HSE06 gives F_O in a-InGaZnO4 (cooling rate 270 K/ps) (averaged over sites) (remark: a learned potential made the glass; not checked against measurements; the sites that gave a value needn't be typical) an energy of reaction of ½F2 with the oxygen vacancy of charge 0 to give a filled site of charge +1 (Fermi level at the bottom of the conduction band, negative if energetically favourable) of -4.32 eV and an energy of reaction of ½F2 with the oxygen vacancy of charge +2 to give a filled site of charge +1 (Fermi level at the bottom of the conduction band, negative if energetically favourable) of -4.44 eV.